According to ωB97M-V/SMD//B3LYP-D4, the second transition state in the aqueous cleavage of the B-O bond of B(OH)2-OSi(OH)3 (a cluster model of borosilicate glass) by OH⁻ (no further explicit waters, etchant at 1 mol/L, associative path; at this point: B-O breaks) has a B-O Wiberg bond order (bond to the leaving group) of 0.21, an intrinsic atomic orbital (IAO) charge on the B center of 0.94 e and an IAO partial charge of the leaving oxygen atom of -1.14 e.